Relaxed structures from a DFT study of Ge on As's site at the As core of the Lomer edge dislocation in GaAs (F-43m)

They can include metastable forms and reference structures, such as a clean host or a free molecule. Learned potentials proposed many of the starting structures, and made any amorphous part.

The defect in the dipole's cell (As279Ga280Ge, charge -1), relaxed in r2SCAN:
560
Lattice="19.9079 -20.1493 -2.0116 19.9108 20.1493 1.9971 0 0 16.0337" pbc="T T T"
Ga 19.951 -18.003 -0.007
As 22.045 -16.565 -0.008
As 18.075 -16.511 -0.008
Ga 24.436 -12.281 -0.009
Ga 20.443 -12.248 -0.007
Ga 16.545 -12.143 -0.006
Ga 12.63 -11.981 -0.005
As 26.511 -10.882 -0.011
As 18.532 -10.755 -0.006
As 22.455 -10.811 -0.009
As 10.615 -10.675 -0.004
As 14.637 -10.68 -0.006
Ga 8.633 -6.676 -0.003
Ga 12.596 -6.675 -0.005
Ga 16.495 -6.564 -0.006
Ga 20.363 -6.475 -0.008
Ga 24.376 -6.459 -0.01
Ga 28.512 -6.342 -0.009
Ga 32.536 -6.336 -0.013
As 10.614 -5.362 -0.004
As 6.729 -5.224 -0.003
As 14.501 -5.224 -0.005
As 18.35 -5.037 -0.007
As 22.309 -5.027 -0.009
As 26.349 -4.983 -0.01
As 34.701 -4.983 -0.013
Ge 30.522 -4.869 -0.012
Ga 9.398 -1.237 -0.004
Ga 11.832 -1.238 -0.004
Ga 5.554 -0.821 -0.001
Ga 15.676 -0.821 -0.006
Ga 1.542 -0.741 0
Ga 19.689 -0.741 -0.008
Ga 23.725 -0.698 -0.009
Ga 37.324 -0.698 -0.014
Ga 27.813 -0.637 -0.01
Ga 33.235 -0.638 -0.012
As 19.556 -19.403 1.997
Ga 18.293 -15.096 1.997
Ga 22.26 -15.141 1.996
As 20.33 -13.672 1.997
As 24.347 -13.737 1.995
As 16.475 -13.521 1.998
Ga 18.53 -9.36 1.998
Ga 22.459 -9.363 1.995
Ga 26.506 -9.393 1.998
Ga 30.525 -9.387 1.993
Ga 10.614 -9.333 2
Ga 14.626 -9.334 1.998
As 8.605 -8.018 2.001
As 12.623 -8.017 1.999
As 16.577 -7.934 1.998
As 20.47 -7.9 1.996
As 24.465 -7.928 1.992
As 28.501 -7.88 1.984
Ga 10.615 -4.029 2
Ga 6.845 -3.862 2.001
Ga 14.386 -3.863 1.999
Ga 18.158 -3.624 1.997
Ga 22.127 -3.594 1.994
Ga 26.22 -3.517 1.984
Ga 34.827 -3.518 1.983
Ga 30.525 -3.402 1.952
As 8.791 -2.511 2
As 12.439 -2.513 2.001
As 5.121 -2.213 2.003
As 16.109 -2.213 1.998
As 20.045 -2.147 1.997
As 24.052 -2.116 1.995
As 36.995 -2.117 1.99
As 28.216 -2.022 2.002
As 32.832 -2.022 2
Ga 8.184 1.912 2.002
Ga 13.047 1.912 1.999
Ga 4.056 2.1 2.004
Ga 17.176 2.1 1.997
Ga 21.188 2.147 1.996
Ga 25.123 2.205 1.994
Ga 35.926 2.204 1.988
Ga 28.792 2.675 1.992
Ga 32.257 2.675 1.991
As 10.615 3.108 2
As 6.241 3.469 2.002
As 14.989 3.468 1.999
As 19.094 3.585 1.998
As 23.064 3.639 1.996
As 26.769 3.929 1.994
As 34.28 3.928 1.992
As 30.525 4.274 1.992
Ga 8.603 7.726 2.002
Ga 12.629 7.725 2
Ga 16.704 7.868 1.998
Ga 20.698 7.901 1.997
Ga 24.595 8.006 1.995
Ga 28.51 8.168 1.994
As 10.616 9.249 2
As 14.629 9.267 1.999
As 18.685 9.337 1.998
As 22.608 9.395 1.996
As 26.502 9.469 1.995
Ga 24.646 13.585 1.995
Ga 16.765 13.689 1.999
Ga 20.777 13.675 1.997
As 18.831 15.123 1.998
As 22.79 15.112 1.997
Ga 19.95 -18.004 4.001
As 22.044 -16.565 4
As 18.075 -16.51 4.002
Ga 24.433 -12.285 4.001
Ga 20.442 -12.248 4.001
Ga 16.545 -12.143 4.002
Ga 12.63 -11.981 4.003
As 26.508 -10.888 3.999
As 18.531 -10.755 4.002
As 22.454 -10.812 3.998
As 10.614 -10.675 4.004
As 14.637 -10.68 4.003
Ga 8.632 -6.675 4.005
Ga 12.597 -6.675 4.003
Ga 16.498 -6.564 4.003
Ga 20.37 -6.475 4
Ga 24.385 -6.468 3.996
Ga 28.479 -6.382 3.987
Ga 32.57 -6.384 3.987
As 10.614 -5.363 4.004
As 6.726 -5.224 4.006
As 14.503 -5.225 4.003
As 18.355 -5.038 4.001
As 22.32 -5.027 3.999
As 26.36 -4.975 3.992
As 34.687 -4.976 3.991
As 30.524 -4.849 4
Ga 9.398 -1.237 4.005
Ga 11.832 -1.238 4.005
Ga 5.553 -0.821 4.007
Ga 15.676 -0.821 4.002
Ga 1.541 -0.741 4.008
Ga 19.69 -0.741 4.001
Ga 23.726 -0.699 3.999
Ga 37.324 -0.699 3.993
Ga 27.806 -0.625 3.991
Ga 33.243 -0.625 3.989
As 7.75 0.53 4.006
As 13.48 0.53 4.003
As 3.678 0.696 4.008
As 17.552 0.696 4.001
As 21.583 0.746 4.001
As 25.615 0.823 4.003
As 35.435 0.823 3.997
As 29.281 1.338 3.998
As 31.769 1.339 3.997
Ga 10.616 4.636 4.005
Ga 6.405 4.913 4.006
Ga 14.827 4.912 4.003
Ga 18.88 5.009 4.001
Ga 22.847 5.054 4
Ga 26.678 5.303 3.998
Ga 34.372 5.301 3.995
Ga 30.526 5.574 3.996
As 8.582 6.215 4.004
As 12.65 6.215 4.003
As 16.792 6.412 4.002
As 20.81 6.477 4.001
As 24.663 6.629 3.999
As 28.515 6.834 3.998
As 32.535 6.834 3.996
Ga 14.632 10.756 4.008
Ga 18.681 10.785 4.002
Ga 22.61 10.789 4
Ga 26.514 10.815 3.999
As 16.674 12.22 4.001
As 20.67 12.249 4.001
As 24.563 12.216 3.999
As 12.639 12.272 3.991
Ga 22.983 16.525 4.001
Ga 19.013 16.556 4.001
As 21.096 18.003 4.001
As 19.553 -19.405 6.005
Ga 18.294 -15.094 6.005
Ga 22.258 -15.142 6.005
As 20.33 -13.672 6.005
As 24.345 -13.74 6.004
As 16.475 -13.52 6.007
Ga 18.531 -9.361 6.006
Ga 22.458 -9.366 6.002
Ga 26.503 -9.395 6.001
Ga 10.614 -9.332 6.009
Ga 14.626 -9.334 6.007
As 8.605 -8.018 6.01
As 12.623 -8.017 6.008
As 16.578 -7.934 6.007
As 20.471 -7.9 6.005
As 24.466 -7.929 6.002
As 28.511 -7.878 5.997
Ga 10.615 -4.03 6.008
Ga 6.844 -3.863 6.01
Ga 14.387 -3.863 6.008
Ga 18.161 -3.624 6.005
Ga 22.133 -3.596 6.003
Ga 26.226 -3.525 5.998
Ga 34.823 -3.525 5.996
Ga 30.524 -3.379 6.001
As 8.791 -2.512 6.008
As 12.439 -2.513 6.009
As 5.119 -2.214 6.011
As 16.11 -2.214 6.006
As 20.049 -2.148 6.005
As 24.06 -2.118 6.003
As 36.988 -2.118 5.998
As 28.223 -2.024 5.999
As 32.825 -2.024 5.997
Ga 8.184 1.911 6.01
Ga 13.047 1.911 6.007
Ga 4.055 2.099 6.012
Ga 17.177 2.099 6.005
Ga 21.189 2.146 6.005
Ga 25.124 2.206 6.006
Ga 35.927 2.205 6
Ga 28.791 2.677 6
Ga 32.257 2.678 5.999
As 10.615 3.107 6.008
As 6.241 3.468 6.01
As 14.99 3.467 6.007
As 19.095 3.585 6.006
As 23.064 3.64 6.006
As 26.768 3.931 6.003
As 34.281 3.93 6
As 30.524 4.276 6.002
Ga 8.602 7.721 6.009
Ga 12.629 7.721 6.009
Ga 16.707 7.864 6.008
Ga 20.698 7.901 6.005
Ga 24.595 8.006 6.004
Ga 28.51 8.169 6.002
As 10.616 9.244 6.005
As 14.631 9.26 6.009
As 18.686 9.337 6.006
As 22.609 9.395 6.004
As 26.502 9.469 6.003
Ga 24.643 13.585 6.004
Ga 16.757 13.682 6.004
Ga 20.77 13.674 6.005
As 18.821 15.122 6.005
As 22.785 15.111 6.005
Ga 19.95 -18.005 8.01
As 22.043 -16.567 8.008
As 18.075 -16.51 8.008
Ga 24.433 -12.284 8.007
Ga 20.442 -12.249 8.009
Ga 16.545 -12.143 8.011
Ga 12.63 -11.981 8.012
As 26.511 -10.886 8.006
As 18.532 -10.755 8.011
As 22.454 -10.812 8.007
As 10.614 -10.675 8.013
As 14.637 -10.68 8.011
Ga 8.632 -6.675 8.014
Ga 12.598 -6.675 8.012
Ga 16.498 -6.564 8.011
Ga 20.371 -6.475 8.009
Ga 24.382 -6.47 8.007
Ga 28.47 -6.386 8.004
Ga 32.579 -6.385 8.004
As 10.614 -5.363 8.013
As 6.726 -5.224 8.014
As 14.504 -5.225 8.012
As 18.356 -5.038 8.009
As 22.32 -5.027 8.009
As 26.359 -4.976 8.007
As 34.69 -4.976 8.005
As 30.524 -4.86 8.005
Ga 9.398 -1.237 8.013
Ga 11.832 -1.238 8.013
Ga 5.552 -0.822 8.015
Ga 15.677 -0.821 8.01
Ga 1.538 -0.743 8.016
Ga 19.692 -0.742 8.009
Ga 23.731 -0.701 8.008
Ga 37.319 -0.701 8.003
Ga 27.82 -0.631 8.007
Ga 33.227 -0.631 8.004
As 7.749 0.53 8.014
As 13.48 0.529 8.011
As 3.676 0.695 8.016
As 17.554 0.695 8.009
As 21.586 0.745 8.009
As 25.622 0.818 8.009
As 35.428 0.818 8.003
As 29.28 1.341 8.006
As 31.768 1.341 8.005
Ga 10.616 4.633 8.014
Ga 6.404 4.911 8.015
Ga 14.828 4.91 8.012
Ga 18.881 5.008 8.01
Ga 22.846 5.055 8.009
Ga 26.679 5.303 8.007
Ga 34.372 5.303 8.004
Ga 30.525 5.575 8.005
As 8.582 6.213 8.013
As 12.65 6.212 8.012
As 16.793 6.41 8.012
As 20.81 6.478 8.01
As 24.664 6.629 8.008
As 28.515 6.836 8.007
As 32.535 6.835 8.005
Ga 10.617 10.746 8.011
Ga 14.637 10.754 8.011
Ga 18.682 10.783 8.01
Ga 22.609 10.789 8.008
Ga 26.513 10.815 8.008
As 16.674 12.22 8.01
As 20.668 12.249 8.009
As 24.562 12.216 8.008
As 12.63 12.271 8.01
Ga 22.98 16.524 8.009
Ga 19.008 16.553 8.01
As 21.092 18.001 8.009
As 19.556 -19.403 10.014
Ga 18.293 -15.096 10.013
Ga 22.258 -15.143 10.012
As 20.329 -13.672 10.013
As 24.345 -13.739 10.01
As 16.475 -13.521 10.015
Ga 18.531 -9.36 10.015
Ga 22.458 -9.366 10.012
Ga 26.503 -9.396 10.011
Ga 10.615 -9.332 10.017
Ga 14.626 -9.334 10.015
As 8.605 -8.017 10.018
As 12.623 -8.017 10.016
As 16.578 -7.934 10.015
As 20.471 -7.9 10.014
As 24.466 -7.929 10.013
As 28.511 -7.878 10.012
Ga 10.615 -4.03 10.017
Ga 6.843 -3.863 10.018
Ga 14.387 -3.863 10.016
Ga 18.161 -3.625 10.014
Ga 22.133 -3.596 10.014
Ga 26.227 -3.525 10.015
Ga 34.823 -3.524 10.013
Ga 30.525 -3.379 10.01
As 8.79 -2.512 10.017
As 12.439 -2.513 10.018
As 5.119 -2.214 10.02
As 16.11 -2.213 10.014
As 20.049 -2.148 10.014
As 24.06 -2.118 10.013
As 36.989 -2.118 10.008
As 28.223 -2.024 10.014
As 32.826 -2.024 10.012
Ga 8.183 1.91 10.019
Ga 13.048 1.91 10.016
Ga 4.054 2.099 10.02
Ga 17.177 2.099 10.014
Ga 21.19 2.145 10.013
Ga 25.123 2.207 10.012
Ga 35.927 2.206 10.005
Ga 28.791 2.677 10.012
Ga 32.257 2.677 10.012
As 10.615 3.106 10.017
As 6.241 3.467 10.018
As 14.99 3.466 10.016
As 19.096 3.584 10.014
As 23.064 3.64 10.012
As 26.768 3.931 10.011
As 34.281 3.93 10.008
As 30.524 4.276 10.009
Ga 8.601 7.718 10.017
Ga 12.631 7.718 10.016
Ga 16.707 7.865 10.015
Ga 20.698 7.901 10.014
Ga 24.595 8.006 10.012
Ga 28.51 8.169 10.011
As 10.616 9.241 10.016
As 14.629 9.263 10.016
As 18.685 9.337 10.015
As 22.608 9.395 10.013
As 26.502 9.47 10.012
Ga 24.642 13.585 10.012
Ga 16.759 13.679 10.016
Ga 20.77 13.674 10.014
As 18.82 15.122 10.015
As 22.784 15.111 10.013
Ga 19.951 -18.003 12.019
As 22.044 -16.565 12.017
As 18.075 -16.51 12.018
Ga 24.432 -12.286 12.014
Ga 20.442 -12.249 12.018
Ga 16.545 -12.144 12.019
Ga 12.63 -11.981 12.02
As 26.508 -10.889 12.013
As 18.531 -10.755 12.019
As 22.454 -10.812 12.016
As 10.615 -10.676 12.021
As 14.637 -10.68 12.019
Ga 8.632 -6.675 12.022
Ga 12.598 -6.675 12.02
Ga 16.498 -6.564 12.02
Ga 20.37 -6.475 12.018
Ga 24.384 -6.468 12.019
Ga 28.479 -6.384 12.023
Ga 32.571 -6.383 12.021
As 10.614 -5.363 12.021
As 6.726 -5.224 12.023
As 14.503 -5.225 12.02
As 18.355 -5.038 12.018
As 22.32 -5.027 12.018
As 26.361 -4.976 12.02
As 34.688 -4.976 12.019
As 30.524 -4.85 12.01
Ga 9.398 -1.237 12.021
Ga 11.832 -1.238 12.022
Ga 5.553 -0.822 12.024
Ga 15.676 -0.821 12.019
Ga 1.541 -0.741 12.025
Ga 19.689 -0.741 12.018
Ga 23.726 -0.699 12.018
Ga 37.324 -0.699 12.014
Ga 27.805 -0.625 12.022
Ga 33.245 -0.625 12.021
As 7.75 0.53 12.023
As 13.48 0.53 12.02
As 3.678 0.696 12.025
As 17.552 0.695 12.018
As 21.583 0.746 12.017
As 25.615 0.823 12.014
As 35.436 0.824 12.008
As 29.281 1.337 12.015
As 31.769 1.338 12.014
Ga 10.616 4.633 12.021
Ga 6.404 4.911 12.023
Ga 14.828 4.91 12.02
Ga 18.881 5.007 12.018
Ga 22.847 5.054 12.017
Ga 26.678 5.302 12.016
Ga 34.372 5.301 12.013
Ga 30.525 5.573 12.014
As 8.582 6.213 12.021
As 12.65 6.212 12.021
As 16.793 6.41 12.019
As 20.81 6.477 12.018
As 24.664 6.629 12.016
As 28.515 6.834 12.015
As 32.535 6.834 12.013
Ga 10.617 10.746 12.022
Ga 14.637 10.754 12.021
Ga 18.682 10.783 12.02
Ga 22.609 10.789 12.017
Ga 26.513 10.815 12.016
As 16.674 12.22 12.021
As 20.668 12.249 12.018
As 24.562 12.216 12.017
As 12.63 12.271 12.022
Ga 22.98 16.524 12.018
Ga 19.008 16.553 12.02
As 21.092 18.001 12.018
As 19.557 -19.403 14.022
Ga 18.294 -15.096 14.022
Ga 22.26 -15.141 14.021
As 20.33 -13.672 14.022
As 24.347 -13.737 14.02
As 16.475 -13.521 14.023
Ga 18.531 -9.361 14.023
Ga 22.458 -9.364 14.02
Ga 26.508 -9.393 14.013
Ga 30.525 -9.389 14.016
Ga 10.615 -9.333 14.025
Ga 14.626 -9.334 14.023
As 8.605 -8.018 14.026
As 12.623 -8.017 14.024
As 16.577 -7.934 14.024
As 20.47 -7.9 14.022
As 24.465 -7.929 14.022
As 28.502 -7.879 14.029
Ga 10.615 -4.029 14.025
Ga 6.845 -3.862 14.027
Ga 14.386 -3.863 14.024
Ga 18.158 -3.624 14.022
Ga 22.128 -3.593 14.022
Ga 26.223 -3.519 14.029
Ga 34.827 -3.517 14.027
As 8.791 -2.512 14.025
As 12.439 -2.513 14.026
As 5.121 -2.213 14.028
As 16.108 -2.213 14.023
As 20.045 -2.147 14.022
As 24.054 -2.117 14.021
As 36.995 -2.116 14.016
As 28.217 -2.021 14.011
As 32.831 -2.021 14.008
Ga 8.184 1.912 14.027
Ga 13.047 1.911 14.024
Ga 4.055 2.1 14.029
Ga 17.176 2.099 14.022
Ga 21.188 2.147 14.022
Ga 25.124 2.205 14.022
Ga 35.927 2.204 14.017
Ga 28.792 2.675 14.02
Ga 32.257 2.675 14.02
As 10.615 3.108 14.026
As 6.241 3.469 14.027
As 14.99 3.468 14.025
As 19.094 3.585 14.023
As 23.064 3.639 14.022
As 26.769 3.929 14.02
As 34.28 3.928 14.017
As 30.524 4.274 14.018
Ga 8.602 7.721 14.025
Ga 12.631 7.72 14.024
Ga 16.707 7.864 14.022
Ga 20.699 7.9 14.022
Ga 24.595 8.006 14.02
Ga 28.51 8.168 14.019
As 10.617 9.243 14.027
As 14.631 9.261 14.023
As 18.686 9.336 14.023
As 22.609 9.395 14.021
As 26.503 9.469 14.02
Ga 24.643 13.585 14.021
Ga 16.757 13.682 14.027
Ga 20.77 13.674 14.023
As 18.821 15.122 14.024
As 22.785 15.111 14.022
Ga 30.523 -3.402 14.06
As 7.75 0.531 16.032
As 13.479 0.53 16.028
As 3.679 0.696 16.033
As 17.551 0.696 16.027
As 21.582 0.747 16.026
As 25.619 0.819 16.025
As 35.431 0.819 16.019
As 29.28 1.334 16.023
As 31.769 1.334 16.022
Ga 10.616 4.636 16.03
Ga 6.405 4.913 16.031
Ga 14.826 4.912 16.028
Ga 18.88 5.009 16.027
Ga 22.846 5.054 16.026
Ga 26.678 5.302 16.024
Ga 34.372 5.301 16.021
Ga 30.525 5.574 16.022
As 8.582 6.216 16.031
As 12.649 6.215 16.03
As 16.792 6.412 16.028
As 20.81 6.477 16.026
As 24.664 6.629 16.024
As 28.515 6.834 16.024
As 32.535 6.834 16.021
Ga 14.632 10.757 16.024
Ga 18.682 10.785 16.027
Ga 22.609 10.789 16.025
Ga 26.514 10.815 16.024
As 16.675 12.22 16.03
As 20.67 12.249 16.027
As 24.563 12.216 16.025
As 12.638 12.272 16.04
Ga 22.983 16.525 16.026
Ga 19.013 16.555 16.029
As 21.096 18.003 16.026
